We ran DFT-r2SCAN on Ag diffusion along the Σ17 (410)[001] symmetric tilt grain boundary in fcc Cu (remark: this method missed its lab check; may depend on the cell's width) and found that its activation energy for diffusion along [001] (including any defect formation energy) is 1.39 eV, its activation energy difference relative to bulk diffusion, along the easiest direction is -0.41 eV and its activation energy in the easiest direction minus the bulk value, plus the segregation energy is -1.28 eV.
When Ag diffusion along the (11-22)[1-100] symmetric tilt grain boundary in hcp Ru is calculated with DFT-r2SCAN (remark: this method missed its lab check), the activation energy for diffusion along [1-100] (including any defect formation energy) is 4.04 eV, the activation energy for diffusion along [11-2-3] (including any defect formation energy) is 3.53 eV, the activation energy difference relative to bulk diffusion, along the easiest direction is -1.26 eV and the activation energy in the easiest direction minus the bulk value, plus the segregation energy is -1.73 eV.
When F diffusion along the Σ11 (113)[1-10] symmetric tilt grain boundary in bcc W is calculated with RPBE (remark: the same calculation in r2SCAN missed its lab check), the activation energy for diffusion along [1-10] (including any defect formation energy) is 0.68 eV, the activation energy for diffusion along [33-2] (including any defect formation energy) is 3.28 eV, the activation energy difference relative to bulk diffusion, along the easiest direction is -0.46 eV and the activation energy in the easiest direction minus the bulk value, plus the segregation energy is -3.66 eV.
We ran RPBE on grain boundary diffusion of Ag along the Σ5 (210)[001] symmetric tilt grain boundary in fcc Ir (remark: the same calculation in r2SCAN missed its lab check) and found that its activation energy for diffusion along [001] (including any defect formation energy) is 2.91 eV, its activation energy for diffusion along [1-20] (including any defect formation energy) is 3.25 eV, its activation energy difference relative to bulk diffusion, along the easiest direction is -0.86 eV and its activation energy in the easiest direction minus the bulk value, plus the segregation energy is -1.89 eV.
We ran RPBE on GB diffusion of Ta in bcc Mo (along the Σ5(310)[001] STGB) (remark: the same calculation in r2SCAN missed its lab check; may depend on the cell's width) and found that its activation energy for diffusion along [001] (including any defect formation energy) is 3.03 eV, its activation energy difference relative to bulk diffusion, along the easiest direction is -0.99 eV and its activation energy in the easiest direction minus the bulk value, plus the segregation energy is -0.96 eV.
When Ru diffusion along the Σ5 (310)[001] symmetric tilt grain boundary in fcc Rh is calculated with RPBE (remark: the same calculation in r2SCAN missed its lab check; may depend on the cell's width), the activation energy for diffusion along [1-30] (including any defect formation energy) is 1.51 eV.
We ran RPBE on Ag diffusion along the coincidence interface of Cu(111) with C-terminated 3C-SiC(-1-1-1) (commensurate 13:9 interface supercell, rotated 13.9°, SiC strained -1.4%/-1.4%) (remark: the same calculation in r2SCAN missed its lab check; an idealized interface) and found that its activation energy for diffusion along [-101] (including any defect formation energy) is 1.05 eV, its activation energy for diffusion along [1-21] (including any defect formation energy) is 1.05 eV, its activation energy difference relative to bulk diffusion, along the easiest direction is -0.51 eV and its activation energy in the easiest direction minus the bulk value, plus the segregation energy is -0.60 eV.
We ran RPBE on Ti diffusion along the coincidence interface of Ru(0001) with N-terminated TiN(111) (matched at 16:13 surface cells, rotated by 13.9°, TiN strained by 0.3% and 0.3%) (remark: the same calculation in r2SCAN missed its lab check; an idealized interface) and found that its activation energy for diffusion along [2-1-10] (including any defect formation energy) is 3.33 eV, its activation energy for diffusion along [01-10] (including any defect formation energy) is 3.33 eV, its activation energy difference relative to bulk diffusion, along the easiest direction is -1.40 eV and its activation energy in the easiest direction minus the bulk value, plus the segregation energy is -3.47 eV.
We ran DFT-r2SCAN on diffusive transport of silicon in the bulk of aluminum (remark: this method missed its lab check) and found that its activation energy for diffusion (including any defect formation energy) is 1.35 eV.
When N diffusion along the coincidence interface of Ru(0001) with N-terminated WC-type TaN(0001) (commensurate 16:13 interface supercell, rotated 13.9°, TaN strained 2.2%/2.2%) is calculated with RPBE (remark: the same calculation in r2SCAN missed its lab check; an idealized interface; some host atoms leave their sites in the lowest form), the activation energy for diffusion along [2-1-10] (including any defect formation energy) is 1.47 eV, the activation energy for diffusion along [01-10] (including any defect formation energy) is 1.47 eV, the activation energy difference relative to bulk diffusion, along the easiest direction is 0.59 eV and the activation energy in the easiest direction minus the bulk value, plus the segregation energy is -0.25 eV.
When Cl transport along the coincidence interface of Cu(111) with TaN(0001) of WC type, N-terminated (commensurate 4:3 interface supercell, rotated 30°, TaN strained -0.6%/-0.6%) is calculated with DFT-r2SCAN (remark: this method missed its lab check; an idealized interface), the activation energy for diffusion along [-101] (including any defect formation energy) is 0.87 eV, the activation energy for diffusion along [1-21] (including any defect formation energy) is 0.87 eV, the activation energy difference relative to bulk diffusion, along the easiest direction is -0.58 eV and the activation energy in the easiest direction minus the bulk value, plus the segregation energy is -0.97 eV.
We ran RPBE on C diffusion along the coincidence interface of Mo(001) with TiN(001) (matched at 8:9 surface cells, rotated by 45°, TiN strained by -0.7% and -0.7%) (remark: the same calculation in r2SCAN missed its lab check; an idealized interface) and found that its activation energy for diffusion along [010] (including any defect formation energy) is 2.08 eV, its activation energy for diffusion along [-100] (including any defect formation energy) is 2.08 eV, its activation energy difference relative to bulk diffusion, along the easiest direction is 0.84 eV and its activation energy in the easiest direction minus the bulk value, plus the segregation energy is -1.21 eV.
We ran DFT-PBEsol on N diffusion along the coincidence interface of Rh(111) with N-terminated TiN(111) (commensurate 16:13 interface supercell, rotated 13.9°, TiN strained -0.4%/-0.4%) (remark: the same calculation in r2SCAN missed its lab check; an idealized interface) and found that its activation energy for diffusion along [-101] (including any defect formation energy) is 1.24 eV, its activation energy for diffusion along [1-21] (including any defect formation energy) is 1.24 eV, its activation energy difference relative to bulk diffusion, along the easiest direction is -0.15 eV and its activation energy in the easiest direction minus the bulk value, plus the segregation energy is -0.39 eV.
When Cl diffusion along the coincidence interface of Mo(110) with N-terminated WC-type TaN(0001) (matched at 15:14 surface cells, rotated by 0.4°, TaN strained by 1.4% and -0.7%) is calculated with DFT-r2SCAN (remark: this method missed its lab check; an idealized interface), the activation energy for diffusion along [-111] (including any defect formation energy) is 3.88 eV, the activation energy for diffusion along [1-12] (including any defect formation energy) is 2.83 eV, the activation energy difference relative to bulk diffusion, along the easiest direction is -0.23 eV and the activation energy in the easiest direction minus the bulk value, plus the segregation energy is -1.75 eV.
We ran DFT-PBEsol on Sc diffusion along the coincidence interface of Rh(111) with O-terminated α-quartz SiO2(0001) (commensurate 13:4 interface supercell, rotated 13.9°, SiO2 strained -1.5%/-1.5%) (remark: the same calculation in r2SCAN missed its lab check; an idealized interface; metastable, as the host can rebuild around the defect) and found that its activation energy for diffusion along [-101] (including any defect formation energy) is 1.58 eV, its activation energy for diffusion along [1-21] (including any defect formation energy) is 1.58 eV, its activation energy difference relative to bulk diffusion, along the easiest direction is -2.27 eV and its activation energy in the easiest direction minus the bulk value, plus the segregation energy is -5.01 eV.
When Cl diffusion along the coincidence interface of Mo(110) with bcc Ta(110) (matched at 9:8 surface cells, rotated by 19.5°, Ta strained by 1.1% and 1.1%) is calculated with RPBE (remark: the same calculation in r2SCAN missed its lab check; an idealized interface; metastable, as the host can rebuild around the defect; the defect probably lies lower away from the interface; an atom of the conductor has entered the other material), the activation energy for diffusion along [-111] (including any defect formation energy) is 3.69 eV, the activation energy for diffusion along [1-12] (including any defect formation energy) is 3.69 eV, the activation energy difference relative to bulk diffusion, along the easiest direction is 0.69 eV and the activation energy in the easiest direction minus the bulk value, plus the segregation energy is -0.89 eV.
We ran DFT-PBEsol on S diffusion along the coincidence interface of Cu(001) with TiN(001) (commensurate 13:9 interface supercell, rotated 33.7°, TiN strained 1.5%/1.5%) (remark: the same calculation in r2SCAN missed its lab check; an idealized interface) and found that its activation energy for diffusion along [110] (including any defect formation energy) is 1.17 eV, its activation energy for diffusion along [-110] (including any defect formation energy) is 1.17 eV, its activation energy difference relative to bulk diffusion, along the easiest direction is -0.44 eV and its activation energy in the easiest direction minus the bulk value, plus the segregation energy is -1.77 eV.
We ran RPBE on H diffusion along the coherent interface of Rh(111) with Ru(0001) (surface cell ratio 1:1, misorientation 0°, Ru strain ε1 = -0.6%, ε2 = -0.6%) (remark: the same calculation in r2SCAN missed its lab check; an idealized interface) and found that its activation energy for diffusion along [-101] (including any defect formation energy) is 0.34 eV, its activation energy for diffusion along [1-21] (including any defect formation energy) is 0.34 eV, its activation energy difference relative to bulk diffusion, along the easiest direction is -0.03 eV and its activation energy in the easiest direction minus the bulk value, plus the segregation energy is -0.08 eV.
When W diffusion along the coincidence interface of Rh(111) with Ta-terminated WC-type TaN(0001) (matched at 16:13 surface cells, rotated by 13.9°, TaN strained by 1.5% and 1.5%) is calculated with DFT-PBEsol (remark: the same calculation in r2SCAN missed its lab check; an idealized interface; metastable, as the host can rebuild around the defect), the activation energy for diffusion along [-101] (including any defect formation energy) is 4.06 eV, the activation energy for diffusion along [1-21] (including any defect formation energy) is 4.06 eV, the activation energy difference relative to bulk diffusion, along the easiest direction is -0.38 eV and the activation energy in the easiest direction minus the bulk value, plus the segregation energy is -0.21 eV.
When diffusion of H along the Σ11 (113)[1-10] symmetric tilt GB in fcc Ag is calculated with RPBE (remark: the same calculation in r2SCAN missed its lab check), the activation energy for diffusion along [1-10] (including any defect formation energy) is 0.09 eV, the activation energy for diffusion along [33-2] (including any defect formation energy) is 0.14 eV, the activation energy difference relative to bulk diffusion, along the easiest direction is -0.05 eV and the activation energy in the easiest direction minus the bulk value, plus the segregation energy is -0.12 eV.
When B diffusion along the coincidence interface of Mo(110) with Si-terminated 3C-SiC(111) (commensurate 6:5 interface supercell, rotated 19.5°, SiC strained 2.3%/0.2%) is calculated with DFT-PBEsol (remark: the same calculation in r2SCAN missed its lab check; an idealized interface; some host atoms leave their sites in the lowest form), the activation energy for diffusion along [-111] (including any defect formation energy) is 1.10 eV, the activation energy for diffusion along [1-12] (including any defect formation energy) is 2.02 eV, the activation energy difference relative to bulk diffusion, along the easiest direction is -0.14 eV and the activation energy in the easiest direction minus the bulk value, plus the segregation energy is -2.25 eV.